Formula; Symmetry; System; Functional; Remark; Result; measured
Janus SnSSe; P3m1, No. 156; 2D slab, thickness of 4 layers; LDA; doubtful; electron affinity 6.04 eV; -
Cu3Au-type TaIr3; -; -; PBEsol; -; near-Fermi-level density of states (DOS, window half-width ≈ 0.4 eV) 0.412 states/eV per atom; -
NbTiO4 (100) surface; Cmmm, No. 65; 9.9 Å slab; PBEsol; -; "mean NN distance 1.917 Å; separation of the film's two opposite outermost atomic planes 9.118 Å; shortest interatomic distance d_min 1.817 Å"; -
ordered Ta0.5Nb0.5Al3; C2/m, No. 12; neutral Ta-on-Al antisite (next to 8 Al, 3 Nb and 1 Ta), 24-atom cell, chemical potentials of the pure elements; PBE; -; ΔEf 1.76 eV; -
WC-type NbN (11-20) surface; -; 8.8 Å slab; PBEsol; doubtful: it includes the strain energy of another functional's geometry; surface energy 3.37 J m-2; -
GaAlAs2; Cm; -; HSE06@PBE; -; calculated min. direct gap 1.652 eV; -
TiTaSi4; F222, No. 22; neutral Ti vacancy defect, 36 atoms/cell; PBE; -; "average displacement of first-nearest-neighbor atoms away from the defect site -0.029 Å; maximum change in position of a host atom 0.142 Å"; -
ordered Sn0.5Ge0.5Se0.25Te0.75 (010) surface; Cm, No. 8; 8.6 Å slab; RPBE; -; VBM depth below vacuum 4.40 eV; -
beta-TeO3 (11-20) surface; -; 10.1 Å slab; PBE+D4; -; VBM depth below vacuum 8.68 eV; -
TiS2; P-3m1, No. 164; 2D slab, 1 layer thick; PBE+D3(BJ); -; vacuum work function 5.72 eV; -
ordered Ba0.5Sr0.5GeO3; P4/mmm, No. 123; neutral Sr-on-Ba antisite, 40 atoms/cell; PBEsol; -; "average displacement of first-nearest-neighbor atoms away from the defect site -0.045 Å; maximum change in position of a host atom 0.059 Å"; -
1T-TaS2; -; 2D slab, thickness of 4 layers; PBE+D3(BJ); -; cleavage energy Ecl 0.62 J m-2; -
Al3InN4; Pm-3m; -; PBE+D3; -; volume 9.7 Å^3/atom; -
ordered W0.5Mo0.5S2; -; 2D slab; PBEsol; -; VBM depth below vacuum 5.66 eV; -
MoVSSe3; P3m1, No. 156; with -1% equibiaxial strain applied parallel to (0001); r2SCAN; -; "near-Fermi-level density of states (DOS, window half-width ≈ 0.4 eV) 0.228 states/eV per atom; spin polarization near the Fermi level -30.93 %; maximum spin magnetic moment on a single atom 1.002 Bohr magnetons"; -
ordered TiSi0.5Ge0.5 (010) surface; C2/m, No. 12; 7.3 Å slab; PET-OMat-S (machine-learned potential); -; surface energy 1.54 J m-2; -
NbW2Mo2 (010) surface; Cm, No. 8; 9.0 Å slab; PBE; -; near-Fermi-level density of states (DOS, window half-width ≈ 0.2 eV) 0.804 states/eV per atom; -
CuZr; Pm-3m, No. 221; -; PBEsol; -; volume 16.8 Å^3/atom; -
Ag5NiSn2; Pmm2, No. 25; Ge-for-Sn substitution (site 2 of 2), 12.5% Ge doping; LDA; -; near-Fermi-level density of states (DOS, window half-width ≈ 0.4 eV) 0.334 states/eV per atom; -
CdBiO2Br (010) surface; P21/m, No. 11; 4.2 Å slab; PBE; -; VBM depth below vacuum 6.56 eV; -
Se2S; C2, No. 5; -; rev-vdW-DF2; -; CBM effective mass 0.19 m0; -
Bi5SbTe9; -; 2D slab; PBEsol; -; VBM depth below vacuum 5.26 eV; -
Ag3Pd; Pm-3m; -; PET-MAD-S 1.6 (machine-learned potential); -; enthalpy of formation -0.06 eV per atom; -
CuPt-ordered InGaP2; R3m; (11-20) surface, 8.0 Å film; PBE0@PBE; -; electron affinity 3.35 eV; -
Pt4Se5Te3; P3m1; neutral Te-on-Pt antisite (site 1 of 4), 36-atom cell, from the pure elements; PBE; doubtful: it includes the strain energy of another functional's geometry; ΔEf 1.86 eV; -
LaYTa2O8; P2; neutral O interstitial, 24-atom cell; PBEsol; -; maximum change in position of a host atom 0.751 Å; -
A-type Lu2O3 (0001) surface; -; 17.2 Å slab; PBEsol; -; electron affinity 2.85 eV; Lu2O3 (Ia-3): electron affinity = 2 eV
GaBAs2 (11-20) surface; R3m, No. 160; 11.2 Å slab; PBE; -; "mean NN distance 2.173 Å; separation of the film's two opposite outermost atomic planes 10.41 Å; shortest interatomic distance d_min 2.058 Å"; -
In4S5Se; C2; Cd substituting for In (site 2 of 2), 1 in 16; LDA; doubtful; "net magnetic moment of the simulation cell (spin only) 0.071 Bohr magnetons; maximum spin magnetic moment on a single atom 0.009 Bohr magnetons"; -
FeMoSi2 (100) surface; P21, No. 4; 9.3 Å slab; vdW-DF-cx; -; "near-Fermi-level density of states (DOS, window half-width ≈ 0.2 eV) 0.859 states/eV per atom; spin polarization near the Fermi level -0.83 %; maximum spin magnetic moment on a single atom 1.475 Bohr magnetons"; -
PtBi2; I4/mmm, No. 139; neutral Bi vacancy defect, 27 atoms/cell; PBEsol; -; near-Fermi-level density of states (DOS, window half-width ≈ 0.4 eV) 0.363 states/eV per atom; -
tetragonal WO3; P4/ncc, No. 130; Mo-for-W substitution, 1 out of 8; PBE0@PBE; doubtful: the cells may differ in a second way, such as a distortion that only some of them made, so their differences needn't come from the stated change; "calculated largest eigenvalue gap in the neighborhood of the Fermi level 3.607 eV; calculated energy separation between the highest filled and lowest empty states 3.607 eV"; undoped WO3 (P21/c): band gap = 2.68 eV (bulk)